Simulation summary

rock-salt InAs (Fm-3m) (under uniaxial strain of -4.5% in the [110] direction) was studied in OFR2 (remark: doubtful), where its strain energy equals 12.52 meV atom⁻¹.
HfPbO4 (P-421m) (at the lattice parameters of HfSnO4) was studied in BLYP, where its theoretical Eg (direct) equals 1.104 eV.
Zn6SeSTe4 (I222) was studied in DFT-PBEsol (remark: without LO-TO splitting), where its highest phonon wavenumber at q = 0 (without LO–TO splitting) equals 273 cm⁻¹.
Within DFT-r2SCAN, TaVPt6 (Cmmm) ((001) biaxial strain, ε∥ = +2.4%, ε⊥ = 0) is found to have a net magnetic moment μ of 0.17 Bohr magnetons per atom.
Within DFT-HSE06, orthorhombic NiGe (Pnma) (-2% biaxial strain in the (001) plane) is found to have a density of states within about 0.2 eV of the Fermi energy of 0.207 states/eV per atom and a mean in-plane stress σ∥ (positive = tensile) of -5.854 GPa.
LaAlH6 (Fm-3m) was studied in DFT-PBEsol, where its cell volume per atom equals 15.8 Å³ per atom.
GaAl2B2P5 (R3m) was studied in DFT-r2SCAN, where its E_f equals -0.35 eV per atom.
Within DFT-r2SCAN, CsRbCd2As2 (P4mm) (remark: without LO-TO splitting) is found to have a highest phonon wavenumber at q = 0 (without LO–TO splitting) of 169 cm⁻¹.
Within SCAN+rVV10, RhPt3 (Pm-3m) is found to have a density of states within about 0.2 eV of the Fermi energy of 1.584 states/eV per atom and an average Fermi velocity of 3.896 10⁵ m/s.
Within DFT-r2SCAN, AgAu2TeSe3I (Cm) is found to have a theoretical band gap Eg of 0.92 eV.
Within rVV10, WMo2O8 (P-3m1) ((0001) biaxial strain, ε∥ = +3%, ε⊥ = 0) is found to have a density of states within about 0.4 eV of the Fermi energy of 0.328 states/eV per atom, a strain energy of 16.60 meV atom⁻¹ and a mean in-plane stress σ∥ (positive = tensile) of 5.389 GPa.
TaRuCoPt (P2/m) was studied in DFT-r2SCAN, where its cell volume per atom equals 13.9 Å³ per atom.